Simulation summary

Task: estimate the r2SCAN+rVV10 result for La4SiAs2 (I-42d).
Answer: As 4s-band center vs. EF (occupied states) -10.58 eV, As 4p electron count per atom (filled states) 3.7 and As 4p-band center vs. EF (occupied states) -2.72 eV

Q: What does r2SCAN meta-GGA give for orthorhombic Fe3Ni4Pt (Pmma)?
A: The net magnetic moment μ is 1.50 μB/atom.

Q: What does r2SCAN meta-GGA give for monoclinic Ba7Sr4Ca (C2/m) (remark: metallic, and in good metals electrons carry most of the heat)?
A: The ratio of bulk to shear moduli (K/G) is 1.50, the longitudinal elastic wave velocity (vl) is 2.47 km s⁻¹, the transverse sound velocity is 1.47 km s⁻¹, the mean sound velocity vm is 1.62 km s⁻¹, the Debye temperature θD is 123 K and the amorphous limit of the lattice thermal conductivity is 0.19 W/mK.

Task: estimate the r2SCAN+U result for Na2FeSnF6 (P1).
Answer: energy above the convex hull 86 meV/atom, mass density 3.96 g cm⁻³ and formation enthalpy with spin-orbit coupling -2.610 eV per atom